First-principles data

Task: estimate the r2SCAN meta-GGA result for Br at the Σ5 (310)[001] symmetric tilt grain boundary in bcc Mo (substituting on the most open Mo site, one solute atom per 0.78 nm²) (remark: this method missed its lab check).
Answer: ΔE_seg (bulk Mo substitutional reference, negative = exothermic segregation) -1.56 eV